Relaxed structures from a DFT study of W(CO)6 adsorbed on a free monolayer of MoS2, with one top S in 16 missing

They can include metastable forms and reference structures, such as a clean host or a free molecule. Learned potentials proposed many of the starting structures, and made any amorphous part.

A slab (C6Mo16O6S31W), relaxed in r2SCAN+rVV10 with the first atom held:
60
Lattice="12.6927 0 0 -6.3464 10.9922 0 0 0 24" pbc="T T F"
S 1.587 0.916 5.052
S 6.33 9.175 4.996
S 4.747 0.934 5.106
S 7.911 0.934 5.107
S 11.071 0.916 5.052
S -0.018 3.679 5.08
S 3.167 3.674 5.094
S 6.329 3.674 5.106
S 9.493 3.674 5.095
S -1.606 6.428 5.082
S 1.571 6.43 5.08
S 4.765 6.422 5.054
S 7.894 6.422 5.054
S -3.196 9.197 5.054
S -0.017 9.187 5.096
S 3.161 9.197 5.053
Mo -0.018 1.817 6.607
Mo 3.151 1.838 6.649
Mo 9.507 1.837 6.649
Mo -1.609 4.593 6.639
Mo 1.575 4.593 6.636
Mo 4.749 4.606 6.648
Mo 7.909 4.606 6.648
Mo -0.017 7.349 6.639
Mo -3.218 7.359 6.611
Mo 3.184 7.359 6.61
Mo 6.33 7.401 6.568
Mo -4.827 10.064 6.565
Mo -1.616 10.093 6.65
Mo 1.582 10.093 6.649
Mo 4.792 10.062 6.565
Mo 6.329 1.848 6.666
S 1.521 0.857 8.159
S 4.731 0.925 8.214
S 7.928 0.925 8.215
S 11.136 0.854 8.16
S -0.015 3.656 8.176
S 3.152 3.683 8.201
S 6.329 3.694 8.214
S 9.504 3.683 8.202
S -1.624 6.439 8.178
S 1.59 6.439 8.176
S 4.784 6.506 8.164
S 7.874 6.506 8.165
S -3.28 9.174 8.165
S -0.017 9.172 8.203
S 3.245 9.172 8.164
O 6.333 9.279 10.16
C 6.458 10.075 10.972
O 11.121 2.591 11.129
O 2.904 1.771 11.178
C 1.977 1.28 11.632
C -0.886 1.806 11.596
W 0.329 0.425 12.503
C -4.806 10.063 13.447
C 5.029 10.591 13.399
O 4.109 10.134 13.899
O -4.128 9.31 13.975
C 0.542 1.691 14.1
O 0.662 2.387 14.998

A slab (C6Mo16O6S31W), relaxed in r2SCAN+rVV10 with the first atom held:
60
Lattice="12.6927 0 0 -6.3464 10.9922 0 0 0 24" pbc="T T F"
S 1.587 0.916 5.052
S 6.332 9.179 4.995
S 4.75 0.934 5.104
S 7.915 0.934 5.106
S 11.075 0.916 5.055
S -0.014 3.679 5.08
S 3.168 3.675 5.093
S 6.333 3.675 5.104
S 9.496 3.674 5.095
S -1.601 6.429 5.078
S 1.575 6.43 5.079
S 4.767 6.423 5.05
S 7.899 6.421 5.05
S -3.192 9.2 5.052
S -0.013 9.189 5.095
S 3.165 9.2 5.055
Mo -0.014 1.817 6.61
Mo 3.153 1.837 6.646
Mo 9.511 1.838 6.649
Mo -1.605 4.594 6.636
Mo 1.578 4.594 6.637
Mo 4.753 4.606 6.645
Mo 7.912 4.606 6.648
Mo -3.213 7.361 6.606
Mo -0.013 7.35 6.636
Mo 3.187 7.361 6.609
Mo 6.334 7.402 6.561
Mo -4.823 10.064 6.566
Mo -1.613 10.094 6.648
Mo 1.585 10.094 6.65
Mo 4.796 10.064 6.569
Mo 6.332 1.848 6.664
S 1.526 0.858 8.163
S 4.734 0.926 8.212
S 7.93 0.927 8.214
S 11.14 0.858 8.165
S -0.014 3.658 8.176
S 3.156 3.682 8.2
S 6.33 3.694 8.211
S 9.51 3.683 8.201
S -1.621 6.441 8.175
S 1.592 6.441 8.175
S 4.792 6.507 8.157
S 7.879 6.509 8.159
S -3.275 9.173 8.162
S -0.014 9.172 8.201
S 3.248 9.172 8.166
O 6.349 9.096 10.164
C 6.208 8.305 10.979
O 7.798 4.753 11.126
O 3.337 5.725 11.172
C 7.134 5.556 11.596
C 4.283 6.175 11.63
W 5.958 6.966 12.507
C 7.628 7.741 13.407
C 4.788 8.353 13.458
O -4.132 8.172 13.906
O 4.136 9.126 13.989
C 5.7 5.692 14.091
O 5.553 4.989 14.98

A slab (C6Mo16O6S31W), relaxed in r2SCAN+rVV10 with the first atom held:
60
Lattice="12.6927 0 0 -6.3464 10.9922 0 0 0 24" pbc="T T F"
S 1.587 0.916 5.052
S 6.331 9.175 4.998
S 4.746 0.932 5.102
S 7.913 0.932 5.1
S 11.075 0.915 5.05
S -0.013 3.677 5.076
S 3.169 3.675 5.093
S 6.331 3.676 5.101
S 9.493 3.674 5.089
S -1.604 6.429 5.075
S 1.575 6.429 5.078
S 4.768 6.423 5.055
S 7.895 6.423 5.054
S -3.196 9.198 5.053
S -0.016 9.188 5.091
S 3.164 9.197 5.052
Mo -0.016 1.816 6.607
Mo 3.153 1.837 6.646
Mo 9.509 1.837 6.643
Mo -1.606 4.592 6.63
Mo 1.577 4.593 6.634
Mo 4.752 4.606 6.647
Mo 7.911 4.605 6.646
Mo -0.015 7.349 6.633
Mo -3.214 7.359 6.609
Mo 3.186 7.36 6.609
Mo 6.332 7.402 6.569
Mo -4.825 10.064 6.567
Mo -1.615 10.092 6.647
Mo 1.583 10.092 6.645
Mo 4.793 10.064 6.566
Mo 6.331 1.846 6.659
S 1.524 0.859 8.162
S 4.734 0.925 8.21
S 7.928 0.925 8.208
S 11.135 0.86 8.159
S -0.016 3.657 8.172
S 3.154 3.682 8.2
S 6.332 3.687 8.206
S 9.509 3.682 8.197
S -1.618 6.434 8.168
S 1.591 6.439 8.174
S 4.786 6.506 8.166
S 7.879 6.505 8.166
S -3.277 9.173 8.164
S -0.016 9.17 8.199
S 3.245 9.174 8.163
O 6.225 9.396 10.094
C 6.646 8.783 10.964
O -2.458 7.421 11.193
O 6.339 4.987 11.271
C 6.715 5.97 11.716
C -3.497 7.523 11.659
W 7.365 7.723 12.555
C -4.687 9.472 13.407
C 5.55 7.931 13.483
O -4.328 10.448 13.88
O 4.538 8.049 14.001
C 8.067 6.676 14.172
O 8.458 6.093 15.073

A slab (C6Mo16O6S31W), relaxed in r2SCAN+rVV10 with the first atom held:
60
Lattice="12.6927 0 0 -6.3464 10.9922 0 0 0 24" pbc="T T F"
S 1.587 0.916 5.052
S 6.324 9.177 4.997
S 4.745 0.935 5.109
S 7.908 0.936 5.11
S 11.068 0.917 5.056
S -0.02 3.68 5.079
S 3.163 3.676 5.095
S 6.326 3.675 5.108
S 9.487 3.675 5.096
S -1.609 6.432 5.081
S 1.567 6.431 5.083
S 4.761 6.424 5.055
S 7.89 6.423 5.055
S -3.197 9.198 5.055
S -0.021 9.19 5.099
S 3.157 9.201 5.057
Mo -0.02 1.818 6.609
Mo 3.149 1.839 6.649
Mo -1.613 4.595 6.636
Mo 1.57 4.595 6.638
Mo 4.746 4.608 6.649
Mo -3.221 7.361 6.612
Mo -0.021 7.351 6.64
Mo 3.18 7.362 6.612
Mo 6.325 7.402 6.569
Mo -4.829 10.063 6.564
Mo 4.789 10.066 6.569
Mo 6.326 1.849 6.67
Mo 9.504 1.839 6.652
Mo 7.905 4.608 6.65
Mo -1.619 10.094 6.653
Mo 1.578 10.094 6.653
S 1.52 0.855 8.158
S 4.726 0.927 8.219
S 7.925 0.927 8.218
S 11.134 0.861 8.167
S -0.024 3.66 8.173
S 3.15 3.685 8.202
S 6.325 3.696 8.216
S 9.503 3.685 8.203
S -1.628 6.44 8.178
S 1.586 6.44 8.179
S 4.78 6.507 8.165
S 7.87 6.508 8.166
S -3.285 9.174 8.167
S -0.021 9.172 8.207
S 3.241 9.175 8.167
O 6.221 9.211 10.056
C 6.604 9.867 10.912
O 1.379 2.712 11.035
C 1.205 1.695 11.529
O -2.448 10.084 11.717
C -3.506 10.379 12.031
W -5.42 10.922 12.531
C 11.686 0.504 12.896
O 10.604 0.832 13.062
C 7.017 9.225 13.649
C 1.574 0.866 14.236
O 6.869 8.29 14.287
O 1.927 1.371 15.197

A slab (C6Mo16O6S31W), relaxed in r2SCAN+rVV10 with the first atom held:
60
Lattice="12.6927 0 0 -6.3464 10.9922 0 0 0 24" pbc="T T F"
S 1.587 0.916 5.052
S 4.753 6.37 5.046
S 3.165 9.136 5.048
S 6.342 9.13 5.01
S 4.765 0.892 5.083
S 7.936 0.89 5.089
S 11.101 0.879 5.073
S -0.003 3.636 5.086
S 3.179 3.637 5.087
S 6.348 3.637 5.091
S 9.519 3.633 5.09
S -1.584 6.377 5.084
S 1.581 6.378 5.077
S 7.93 6.381 5.072
S -3.152 9.116 5.054
S 0.005 9.133 5.083
Mo 0.011 1.793 6.627
Mo 3.173 1.8 6.635
Mo 6.348 1.804 6.645
Mo 9.524 1.798 6.642
Mo -1.588 4.548 6.644
Mo 1.588 4.55 6.639
Mo 4.764 4.563 6.641
Mo 7.931 4.556 6.64
Mo -3.173 7.306 6.625
Mo 0.001 7.3 6.637
Mo 3.186 7.302 6.613
Mo 6.3 7.328 6.589
Mo -1.588 10.049 6.63
Mo 1.597 10.045 6.637
Mo 4.767 9.995 6.594
Mo -4.769 10.052 6.577
C 6.476 9.16 7.862
S 11.127 0.828 8.156
S 1.577 0.854 8.181
S 4.756 0.883 8.194
S 7.939 0.883 8.198
S 0.002 3.623 8.192
S 3.175 3.635 8.194
S 6.348 3.643 8.2
S 9.519 3.635 8.201
S -1.592 6.389 8.191
S 1.599 6.39 8.184
S 4.77 6.426 8.188
S 7.897 6.428 8.16
S -3.204 9.138 8.167
S 0 9.132 8.19
S 3.21 9.12 8.173
O 6.354 9.155 9.095
W 6.373 9.261 11.149
C -4.402 9.989 11.206
C 12.115 0.233 11.317
C 4.459 8.525 11.273
C 7.013 7.318 11.408
O -3.355 10.417 11.366
O 3.422 8.088 11.471
O 11.834 1.31 11.567
O 7.339 6.263 11.695
C 6.38 9.32 13.143
O 6.387 9.356 14.291

A slab (C6Mo16O6S31W), relaxed in r2SCAN+rVV10 with the first atom held:
60
Lattice="12.6927 0 0 -6.3464 10.9922 0 0 0 24" pbc="T T F"
S 1.587 0.916 5.052
S 11.098 0.917 5.048
S 7.936 6.391 5.047
S 6.345 9.15 5
S 4.754 0.904 5.082
S 7.925 0.904 5.079
S 6.339 3.65 5.079
S -0.003 3.658 5.074
S 3.171 3.651 5.082
S 9.513 3.651 5.076
S -1.585 6.398 5.072
S 1.58 6.399 5.076
S 4.746 6.392 5.051
S -3.166 9.147 5.05
S 3.157 9.144 5.05
S -0.005 9.151 5.08
Mo -0.007 1.814 6.614
Mo 3.164 1.815 6.634
Mo 6.34 1.82 6.638
Mo 9.518 1.815 6.626
Mo -1.593 4.567 6.63
Mo 1.583 4.569 6.634
Mo 4.758 4.575 6.631
Mo 7.925 4.573 6.627
Mo -3.184 7.317 6.611
Mo -0.004 7.318 6.633
Mo 3.175 7.321 6.618
Mo 6.342 7.339 6.576
Mo -4.781 10.054 6.58
Mo -1.598 10.063 6.632
Mo 1.589 10.064 6.629
Mo 4.776 10.053 6.575
C 6.318 9.141 7.846
S 1.558 0.867 8.165
S 4.749 0.9 8.192
S 7.934 0.902 8.188
S 11.119 0.866 8.157
S -0.007 3.642 8.181
S 3.17 3.653 8.189
S 6.343 3.659 8.189
S 9.514 3.651 8.184
S -1.601 6.404 8.18
S 1.591 6.407 8.184
S 4.783 6.437 8.166
S 7.905 6.436 8.156
S -3.221 9.144 8.163
S -0.003 9.149 8.188
S 3.213 9.156 8.164
O 6.346 9.148 9.09
W 6.356 9.145 11.133
C 4.536 8.186 11.226
C 7.323 7.338 11.333
C -4.518 10.106 11.25
C 5.414 10.966 11.337
O 3.538 7.658 11.39
O -3.524 10.633 11.438
O 11.263 0.961 11.618
O 7.854 6.368 11.615
C 6.339 9.13 13.131
O 6.326 9.118 14.279
